Computed values

According to r2SCAN+D3(BJ), an isolated sheet of hexagonal H2CdO2 (3 layers thick) has an energy of cleavage of 0.61 J m⁻².
At the DFT (LDA) level, InGaAl2P2N2 (Pm) (remark: doubtful: it includes the strain energy of another functional's geometry) shows a formation enthalpy of -0.58 eV atom⁻¹.
According to WC, the (100) surface of CaCoNiAs2 (I-4m2) (4.0 Å film) (remark: doubtful) has a largest atomic spin magnetic moment of 0.001 μB.
At the DFT-PBE level, a Ca2WN2(010) slab (C2/m) (film thickness 5.2 Å) shows a WF of 2.71 eV.
At the DFT-PBE level, YIrC2 (Amm2) shows a density of electronic states g(E) within roughly 0.2 eV on either side of the Fermi level of 0.242 states/eV per atom and a mean Fermi speed of 4.139 10⁵ m/s.
According to DFT-PBE, a half-Heusler ScAuSn(110) slab (film thickness 6.9 Å) has an average nearest-neighbor distance of 2.799 Å, a slab thickness d between the centres of the outermost atoms of 5.151 Å and a shortest nearest-neighbor distance of 2.728 Å.
According to PET-OMAD-S (machine-learned potential), a TaPbSe2(11-20) slab (P-6m2) (film thickness 5.2 Å) has a surface energy per unit area of 0.91 J m⁻².
At the DFT-r2SCAN level, a L10 PdAu(110) slab (film thickness 12.0 Å) shows a WF of 5.32 eV.
At the DFT-PBE level, Cs2K2Ag2SbBi (Pm) shows an energy relative to the composition-weighted average of K4Ag2SbBi and Cs4Ag2SbBi in their Amm2 forms of 18.69 meV/atom.
At the AM05 level, KAgNa2Ti2O6 (C2) shows a formation enthalpy of -2.23 eV atom⁻¹.
According to MACE-MPA-0 (machine-learned potential), BaSrHf2O6 (Fm-3m) has a G_H of 98.65 GPa, a Young's modulus (Voigt–Reuss–Hill average) of 246.1 GPa, a highest Γ-point phonon frequency of the simulation cell of 794.1 cm⁻¹, a Voigt-Reuss-Hill Poisson ratio ν_VRH of 0.247, a polycrystalline longitudinal sound velocity of 6.158 km/s and a v_t (polycrystal) of 3.569 km/s.
At the DFT-PBE level, HfNbCN (P-6m2) shows a calculated band-gap energy of 0.00 eV.